DFT results

Task: estimate the PBEsol on HSE06 geometries result for Ta on Hf's site next to interstitial H in HfO2 (Pca21) (charge -3, spin 1/2, about C1 symmetry, nucleus: Hf with 8 O at 2.03 to 2.61 Å, 3.65 Å from the atom with the most spin) (remark: hardly checked against measurements for such a metal; the electron may be partly the host's own; the isotropic part lacks core polarization).
Answer: A$_{iso}$(¹⁷⁷Hf) 20.4 MHz and ¹⁷⁷Hf anisotropic hyperfine parameter b (A∥ = a + 2b) 0.53 MHz